Calculated properties

| crystal | case | theory | remark | electronic energy difference (singlet minus triplet) [eV] |
|---|---|---|---|---|
| gaseous WSCl3⁻ | triplet, anion of: trichlorosulfidotungsten | PBE0-D3(BJ)//ωB97X-D3(BJ) | the singlet is spin-contaminated, so the true gap is probably about twice this | 0.27 |
| gaseous Ni(OMe)2 | name: dimethoxonickel | PBE0-D3(BJ)//ωB97X-D3(BJ) | the singlet is spin-contaminated, so the true gap is probably about twice this | 0.48 |